DFT results

ThCoB4 (No. 139) / r2SCAN (remark: the magnetic order is undecided) / net magnetization: 0.11 Bohr magnetons per atom